Simulation summary

Ac$_{2}$O$_{2}$Te in I4/mmm
functional: r2SCAN meta-GGA
average volume per atom: 25 Å^3/atom

MgO in Fm-3m
functional: r2SCAN meta-GGA
r2SCAN-calculated ε$_{inf}$: 2.99
lab value: electronic permittivity 2.95 (table mostly at 300 K)

ilmenite-type MgGeO3 in R-3
functional: r2SCAN meta-GGA
ionisation energy of a hydrogen-like donor: 61.01 meV
orbit radius of a donor electron in the hydrogenic model: 11.5 angstrom
static dielectric constant for point-charge screening: 10.2

HgZrTe$_{2}$ in P-3m1
functional: r²SCAN+rVV10
heat of formation: -0.7 eV/atom